Simulation summary

Crystal	Case	Functional	Remark	Result
Ne–Sr pair (neutral atoms, isolated)	lowest electronic state found, the interaction energy over the bare nuclei's repulsion	scalar-relativistic r²SCAN	not checked against measurements	screening function (1.8 Å apart) 0.00101; screening function (2 Å apart) 0.000509; screening function (2.2 Å apart) 0.000271; screening function (2.4 Å apart) 0.000163; screening function (2.6 Å apart) 0.000112; screening function (2.8 Å apart) 8.39e-05
Cl–Pt pair (neutral atoms, isolated)	lowest electronic state found, the interaction energy over the bare nuclei's repulsion	scalar-relativistic r²SCAN	not checked against measurements; lacks spin-orbit coupling, which matters here	screening function (1 Å apart) 0.00695; screening function (1.1 Å apart) 0.00469; screening function (1.2 Å apart) 0.00313; screening function (1.3 Å apart) 0.00203; screening function (1.4 Å apart) 0.00125; screening function (1.5 Å apart) 0.000687
Cd–La pair (neutral atoms, isolated)	lowest electronic state found, the interaction energy over the bare nuclei's repulsion	scalar-relativistic r²SCAN	not checked against measurements	screening function (0.8 Å apart) 0.0148; screening function (0.9 Å apart) 0.0104; screening function (1 Å apart) 0.00725
Cu–Re pair (neutral atoms, isolated)	lowest electronic state found, the interaction energy over the bare nuclei's repulsion	scalar-relativistic r²SCAN	not checked against measurements; lacks spin-orbit coupling, which matters here	screening function (1 Å apart) 0.00476; screening function (1.1 Å apart) 0.00320; screening function (1.2 Å apart) 0.00216; screening function (1.3 Å apart) 0.00145; screening function (1.4 Å apart) 0.000970; screening function (1.5 Å apart) 0.000639
Na–Zn pair (neutral atoms, isolated)	lowest electronic state found, the interaction energy over the bare nuclei's repulsion	scalar-relativistic r²SCAN	not checked against measurements	screening function (0.45 Å apart) 0.0845; screening function (0.5 Å apart) 0.0690; screening function (0.6 Å apart) 0.0476; screening function (0.7 Å apart) 0.0341; screening function (0.8 Å apart) 0.0241; screening function (0.9 Å apart) 0.0165
Sc–Os pair (neutral atoms, isolated)	lowest electronic state found, the interaction energy over the bare nuclei's repulsion	scalar-relativistic r²SCAN	not checked against measurements; lacks spin-orbit coupling, which matters here	screening function (1.6 Å apart) 9.67e-06; screening function (1.8 Å apart) -0.000256; screening function (2 Å apart) -0.000386
Ar–In pair (neutral atoms, isolated)	lowest electronic state found, the interaction energy over the bare nuclei's repulsion	scalar-relativistic r²SCAN	not checked against measurements	screening function (1.2 Å apart) 0.00629; screening function (1.3 Å apart) 0.00473; screening function (1.4 Å apart) 0.00354; screening function (1.5 Å apart) 0.00263; screening function (1.6 Å apart) 0.00195; screening function (1.8 Å apart) 0.00107
C–S pair (neutral atoms, isolated)	lowest electronic state found, the interaction energy over the bare nuclei's repulsion	scalar-relativistic r²SCAN	not checked against measurements	screening function (0.07 Å apart) 0.625; screening function (0.1 Å apart) 0.529; screening function (0.125 Å apart) 0.465; screening function (0.2 Å apart) 0.335; screening function (0.25 Å apart) 0.273; screening function (0.3 Å apart) 0.221
Br–Sn pair (neutral atoms, isolated)	lowest electronic state found, the interaction energy over the bare nuclei's repulsion	scalar-relativistic r²SCAN	not checked against measurements	screening function (1.3 Å apart) 0.00297; screening function (1.4 Å apart) 0.00211; screening function (1.5 Å apart) 0.00146; screening function (1.6 Å apart) 0.000966; screening function (1.8 Å apart) 0.000310; screening function (2 Å apart) -5.42e-05
an isolated pair of neutral C and Sn atoms	lowest electronic state found, the interaction energy over the bare nuclei's repulsion	scalar-relativistic r²SCAN	not checked against measurements	screening function (1.6 Å apart) -0.000102; screening function (1.8 Å apart) -0.00116
C–Tc pair (neutral atoms, isolated)	lowest electronic state found, the interaction energy over the bare nuclei's repulsion	scalar-relativistic r²SCAN	not checked against measurements	screening function (0.15 Å apart) 0.345; screening function (0.2 Å apart) 0.270; screening function (0.25 Å apart) 0.216; screening function (0.3 Å apart) 0.171; screening function (0.35 Å apart) 0.136; screening function (0.4 Å apart) 0.109
an isolated pair of neutral K and Re atoms	lowest electronic state found, the interaction energy over the bare nuclei's repulsion	scalar-relativistic r²SCAN	not checked against measurements; lacks spin-orbit coupling, which matters here	screening function (2.8 Å apart) -4.94e-05
V–Ag pair (neutral atoms, isolated)	lowest electronic state found, the interaction energy over the bare nuclei's repulsion	scalar-relativistic r²SCAN	not checked against measurements	screening function (0.25 Å apart) 0.177; screening function (0.3 Å apart) 0.138; screening function (0.35 Å apart) 0.108; screening function (0.4 Å apart) 0.0865; screening function (0.45 Å apart) 0.0700; screening function (0.5 Å apart) 0.0575
Mo–Rh pair (neutral atoms, isolated)	lowest electronic state found, the interaction energy over the bare nuclei's repulsion	scalar-relativistic r²SCAN	not checked against measurements	screening function (0.3 Å apart) 0.123; screening function (0.35 Å apart) 0.0981; screening function (0.4 Å apart) 0.0781; screening function (0.45 Å apart) 0.0619; screening function (0.5 Å apart) 0.0500; screening function (0.6 Å apart) 0.0342
Sn–Hf pair (neutral atoms, isolated)	lowest electronic state found, the interaction energy over the bare nuclei's repulsion	scalar-relativistic r²SCAN	not checked against measurements; lacks spin-orbit coupling, which matters here	screening function (1.8 Å apart) 0.000299; screening function (2 Å apart) 8.62e-05; screening function (2.2 Å apart) -3.04e-05; screening function (2.4 Å apart) -8.55e-05
an isolated pair of neutral Ag and Ba atoms	lowest electronic state found, the interaction energy over the bare nuclei's repulsion	scalar-relativistic r²SCAN	not checked against measurements	screening function (0.8 Å apart) 0.0151; screening function (0.9 Å apart) 0.0107; screening function (1 Å apart) 0.00744; screening function (1.1 Å apart) 0.00515; screening function (1.2 Å apart) 0.00359; screening function (1.3 Å apart) 0.00252